Computed values

DFT-HSE06 predicts that tetragonal ordered Hf0.25Zr0.75O2 in I-42m, #121 (remark: doubtful: it includes the strain energy of another functional's geometry) has an energy of mixing from HfO2 and ZrO2 in the P42/nmc structure of 0.661 meV/atom.